Calculated properties

[Cd(C6H6O7)(H2O)3] in water, distorted octahedral, singlet, ligand bound by 1 alcohol OH and 2 carboxyl O, protonated at carboxyl O and coordinated alcohol O; ligand, in any protonation state: citrate
functional: B3LYP-D4/C-PCM with no outer waters
harmonic wavenumber of the highest-frequency mode: 3826 cm-1